Computed values

The (100) surface of Fe4Ni [C2/m] (17.2 Å film) was studied in PBEsol, where its mean distance to the nearest neighbour equals 2.390 Å, its distance between the film's outermost nuclei equals 15.96 Å and its shortest distance between two atoms equals 2.336 Å.
Within PBEsol, a (010) slab of CoAgCu3 [#44] (slab thickness = 3.6 Å) is found to have a mean distance to the nearest neighbour of 2.477 Å, a distance between the film's outermost nuclei of 2.616 Å and a shortest distance between two atoms of 2.440 Å.
A (10-10) slab of AuCuSn2 [#164] (slab thickness = 3.7 Å) was studied in PBEsol, where its mean distance to the nearest neighbour equals 2.614 Å, its distance between the film's outermost nuclei equals 1.883 Å and its shortest distance between two atoms equals 2.611 Å.
Within LDA, a (11-20) slab of YScAlN3 [#156] (slab thickness = 4.7 Å) is found to have a mean distance to the nearest neighbour of 2.037 Å, a distance between the film's outermost nuclei of 3.431 Å and a shortest distance between two atoms of 1.848 Å.
Within PBEsol, a (001) film of PbSe (about 9 Å thick, with Ge for the outermost Pb) is found to have a mean distance to the nearest neighbour of 2.800 Å, a height between the outermost atoms of 5.858 Å and a distance from a replaced site to the nearest atom of the rest of the film of 2.671 Å.
A two-dimensional crystal of Sb2S3 [#12] (1-layer slab) was studied in PBE+D3(BJ), where its mean distance to the nearest neighbour equals 2.502 Å, its height between the outermost atoms equals 6.643 Å, its lattice constant a equals 3.788 Å and its lattice constant b equals 13.98 Å.
A (11-20) slab of Al2PAs [#160] (slab thickness = 6.0 Å) was studied in PBE, where its mean distance to the nearest neighbour equals 2.394 Å, its distance between the film's outermost nuclei equals 4.539 Å and its shortest distance between two atoms equals 2.334 Å.
Within PBEsol, a (010) slab of TiSi [#65] (slab thickness = 4.1 Å) is found to have a mean distance to the nearest neighbour of 2.601 Å, a distance between the film's outermost nuclei of 2.080 Å and a shortest distance between two atoms of 2.581 Å.
The (110) surface of zinc-blende InSb [F-43m] (9.4 Å film) was studied in PBE, where its mean distance to the nearest neighbour equals 2.858 Å, its distance between the film's outermost nuclei equals 7.660 Å and its shortest distance between two atoms equals 2.846 Å.
Within PBE, the (11-20) surface of Pb3C2Ge [P3m1] (8.0 Å film) is found to have a mean distance to the nearest neighbour of 2.319 Å, a distance between the film's outermost nuclei of 6.633 Å and a shortest distance between two atoms of 2.222 Å.
Within PBE, a (110) slab of VCoSi [#216] (slab thickness = 9.6 Å) is found to have a mean distance to the nearest neighbour of 2.285 Å, a distance between the film's outermost nuclei of 7.573 Å and a shortest distance between two atoms of 2.250 Å.
A sheet of Sb2Se2Te [R3m] (3 layers) was studied in PBE+D3(BJ), where its mean distance to the nearest neighbour equals 2.909 Å, its height between the outermost atoms equals 26.22 Å and its mean spacing of the layers equals 9.633 Å.